Calculated properties

- cubic ZrOS: G0W0 with the Bethe-Salpeter equation (from r2SCAN) energy of the lowest direct exciton by G0W0 and the Bethe-Salpeter equation 4.15 eV, calculated binding energy of the exciton that the optical gap counts 0.34 eV
- C16H20B2N2 (space group P21/c): G0W0 with the Bethe-Salpeter equation (from r2SCAN) energy of the lowest direct exciton by G0W0 and the Bethe-Salpeter equation 2.85 eV, calculated binding energy of the exciton that the optical gap counts 0.81 eV
- La2Ti4O11 (space group P63): G0W0 with the Bethe-Salpeter equation (from r2SCAN) energy of the lowest direct exciton by G0W0 and the Bethe-Salpeter equation 3.41 eV, calculated binding energy of the exciton that the optical gap counts 0.60 eV
- LaGaN2 (space group P21/c): G0W0 with the Wannier-Mott model (from r2SCAN) energy of the lowest direct exciton by G0W0 and the Bethe-Salpeter equation 3.75 eV
- Zn2AsN3 (space group Cmc21): G0W0 with the Wannier-Mott model (from r2SCAN) (remark: with the binding by the Wannier-Mott model) energy of the lowest direct exciton by G0W0 and the Bethe-Salpeter equation 3.21 eV
- GeSiB5 (space group C2): G0W0 with the Wannier-Mott model (from r2SCAN) (remark: with the binding by the Wannier-Mott model) energy of the lowest direct exciton by G0W0 and the Bethe-Salpeter equation 2.71 eV
- YHSe (space group P-6m2): G0W0 with the Wannier-Mott model (from r2SCAN) (remark: with the binding by the Wannier-Mott model) energy of the lowest direct exciton by G0W0 and the Bethe-Salpeter equation 3.22 eV
- LaGaGeO5 (space group Pbam): G0W0 with the Bethe-Salpeter equation (from r2SCAN) energy of the lowest direct exciton by G0W0 and the Bethe-Salpeter equation 5.49 eV, calculated binding energy of the exciton that the optical gap counts 0.28 eV